Computed values

2H-WS2 (P63/mmc), interstitial Ru | r2SCAN+rVV10 with HSE06 band edges (remark: a lower state may be missing; less sure for a partly filled d or f shell; a charge may not be stable) | transition level ε(2+/1+) measured from the VBM: 0.21 eV | transition level ε(2+/1+) measured down from the CBM: 1.37 eV | transition level ε(1+/0) measured from the VBM: 0.42 eV | donor ionization energy (1+/0): 1.16 eV | transition level ε(1-/2-) measured from the VBM: 1.28 eV | transition level ε(1-/2-) measured down from the CBM: 0.30 eV